Computed values

cubic Ba2 Ir3 O9 (space group I23), Ru-on-Ir substitution, 1 in 6
functional: DFT-PBEsol
density of states within about 0.4 eV of the Fermi level: 0.547 states/eV per atom

tetragonal Fe1 Si1 Y1 (space group P4/nmm), La-on-Y substitution, 1 in 8
functional: DFT (r2SCAN)
density of states within about 0.4 eV of the Fermi level: 0.767 states/eV per atom